First-principles data

Hf3ScN4 in Pm-3m / r2SCAN / shear modulus μ 184 GPa / Young's modulus of elasticity 449 GPa
TaW4 in C2/m / r2SCAN / shear modulus μ 137 GPa / Young's modulus of elasticity 356 GPa [measured: Ta0.2W0.8 (alloy, Im-3m): Young's modulus 321 GPa (polycrystal, powder metallurgy, read from smoothed curve)]